Task: estimate the PET-OMAD-S+D3(BJ) (machine-learned potential) result for W4S5Se3 (P3m1) (under biaxial strain of -3% in the (0001) plane, other dimensions fixed).
Answer: E(ε) − E(0) 32.03 meV/atom and mean in-plane stress (negative in compression) -10.47 GPa

Q: What does HSE06@PBE give for SnGe5N8 (I-4)?
A: The theoretical minimum direct band gap is 2.784 eV.